Computed values

| compound | symmetry | functional | remark | result | experiment |
|---|---|---|---|---|---|
| ε-FeSi-type NiSi | - | r2SCAN+rVV10 | doubtful: it includes the strain energy of another functional's geometry | E_form -0.39 eV atom⁻¹ | NiSi (Pnma): formation enthalpy = -85.3 kJ/mol (298 K) |
| ordered ZnSe0.5Te0.5 | P3m1 | MACE-MPA-0 (machine-learned potential) | - | V/N 26.7 Å³ per atom | - |
| In2Al2N3P | Pmm2 | DFT-PBEsol | - | lattice parameter a 3.416 Å; lattice constant b 3.531 Å; length of lattice vector c 9.850 Å | - |
| As3N5 | Imm2 | optB88-vdW | - | directionally averaged hole effective mass (harmonic mean) 1.468 m0 | - |